Computed values

Crystal; Symmetry; Case; Theory; Volume [Å^3/atom]
Sc2TiRh4Be; P4/mmm; no spin; r2SCAN; 14.6
ScIrF6; R-3; -; r2SCAN; 13.5